Simulation summary

hexagonal Lu₅In₃ (P6₃/mcm, no. 193); r2SCAN+rVV10; theoretical density 9.58 g/cm^3; energy relative to the most stable decomposition products 10 meV per atom; cohesive energy 4.31 eV/atom; total density of states (TDOS) at EF 1.02 per eV per atom
Ti9O17 (P-1); r2SCAN+U; bulk modulus K 205 GPa
monoclinic ZnIn₂GeN₄ (Pc, no. 7), (210) surface; r2SCAN+rVV10; semilocal ionisation potential IP = E_vac − EV 5.64 eV; χ (semilocal DFT) 4.72 eV
tetragonal copper strontium tin selenide (SrCu₂SnSe₄) (I-4, no. 82), (110) surface; r²SCAN; surface formation energy 0.4 J/m2
monoclinic GaMoO₂ (P2/c, no. 13), (100) surface; BEEF-vdW, on RPBE's structures (remark: relaxed again to a volume 12% larger than its try's); E_ads(O) from BEEF-vdW -0.35 eV
monoclinic indium antimonate (InSbO₄) (P2/c, no. 13); HSE06; calculated energy gap 2.9 eV
monoclinic Ga₂Se₅ (C2/m, no. 12), (20-1) surface; r2SCAN+rVV10; VBM depth below vacuum 5.5 eV
GaAlAsP (R3m), (11-20) surface; r²SCAN; VBM depth below vacuum 5.5 eV
ilmenite-type cadmium metatitanate; r2SCAN+rVV10; bulk modulus K 176 GPa; vs expt.: CdTiO3 (perovskite, Pnma): bulk modulus = 212 GPa (isotropic aggregate)
tetragonal Ti₂Al₃ (P4/m, no. 83); r²SCAN; formation energy from the elements -0.5 eV/atom
WC-type molybdenum monocarbide; r2SCAN+rVV10; volume per atom 10 Å^3/atom
rhombohedral GaAlSb₂ (R3m, no. 160); HSE06 with spin-orbit coupling where it matters, at 300 K; HSE06 density-of-states hole mass mdh 0.46 m_e
orthorhombic magnesium chromate(VI) (MgCrO₄) (Cmcm, no. 63); a learned potential, on slabs that it relaxed and DFT didn't; weighted surface energy ⟨γ⟩ from the Wulff construction (slabs optimised with an ML potential, not with DFT) 0.67 J/m2; relative area of the predominant {hkl} family on the equilibrium crystal shape (ECS), from MLIP-optimized slabs without DFT reoptimization 34 %; Wulff shape flatness (MLIP-relaxed slabs, no DFT relaxation) 1.23; equilibrium crystal shape (ECS) elongation from MLFF-relaxed slabs without DFT relaxation 1.21; Wulff shape sphericity (MLIP-relaxed slabs, no DFT relaxation) 0.92
spinel MgSc₂Te₄, (111) surface; the study of adsorption in HSE06 (starting from r2SCAN+rVV10's structures); CO adsorption energy (HSE06) -0.69 eV
zinc-blende boron monophosphide, no spin; r²SCAN; theoretical density 2.97 g/cm^3; cohesive energy 5.27 eV/atom; vs expt.: BP (F-43m): density = 2.971 g/cm³, cohesive energy = 5.04 eV per atom (heats of formation)
cubic Ca₃Ir₄Ge₄ (I-43m, no. 217), (211) surface; PBEsol; surface formation energy 1.4 J/m2
Sc2CoSi2 (C2/m); r²SCAN; ⟨γ⟩_Wulff 1.643 J/m2; dominant facet family's share of the equilibrium crystal shape (ECS) area 22 %; Wulff shape flatness 1.15; elongation of the Wulff polyhedron 1.19; sphericity Ψ of the equilibrium particle shape 0.92; formation energy at a particle size of 5 nm -0.605 eV/atom
monoclinic LiH₅C₃O₄ (P2₁/c, no. 14); r2SCAN+rVV10; formation energy from the elements -0.9 eV/atom
ilmenite-type ZnTiO3 (R-3), Se on Ti's site; the study of a defect in HSE06 (with r2SCAN's lattice and size correction); HSE06 donor charge transition level below the conduction band minimum 2.42 eV; HSE06 energy separation between the deepest defect level and the nearest band edge 2.42 eV
monoclinic Cu₂InSe₂S (Cc, no. 9); HSE06; volume per atom 22 Å^3/atom
cubic Sr₃Nb₄O₁₂ (Im-3, no. 204); r2SCAN+rVV10; G 105 GPa; Young's modulus of elasticity 266 GPa
Nb4NiBi2 (I4/mcm); r²SCAN; total magnetic moment per atom 0.0 μ_B/atom
triclinic Tm₇ScTa₈C₁₆ (P-1, no. 2); r²SCAN; volume per atom 13 Å^3/atom
orthorhombic lithium chromium titanium oxide (LiCrTiO₄) (Imma, no. 74); r2SCAN+U; G 78 GPa; Young's modulus of elasticity 198 GPa
triclinic Ca₂Ga₂Se₂S₃ (P1, no. 1); HSE06; formation energy from the elements -1.3 eV/atom
hexagonal YCuIn (P-62m, no. 189); r2SCAN+rVV10; G 47 GPa; Young's modulus of elasticity 119 GPa
rhombohedral magnesium thioaluminate (MgAl₂S₄) (R-3m, no. 166); r2SCAN+rVV10; G 24 GPa; Young's modulus of elasticity 60 GPa
orthorhombic lanthanum tritelluride (LaTe₃) (Cmcm, no. 63); r2SCAN+rVV10; theoretical density 6.67 g/cm^3; energy relative to the most stable decomposition products -13 meV per atom; cohesive energy 4.16 eV/atom; total density of states (TDOS) at EF 0.20 per eV per atom; vs expt.: density = 6.88 g/cm³ (orthorhombic (pseudotetragonal))
orthorhombic ErPt₂Si (Pnma, no. 62); r²SCAN; volume per atom 17 Å^3/atom
orthorhombic MgFeCrO₄ (Imma, no. 74), neutral O monovacancy (VO), O-rich; r2SCAN+U; ΔEf 5.1 eV
orthorhombic K₂Pd₃Te₄ (Fmmm, no. 69); r2SCAN+rVV10; formation energy from the elements -0.7 eV/atom
orthorhombic SrGa₂Te₂Se₂ (Fddd, no. 70); HSE06; calculated energy gap 2.0 eV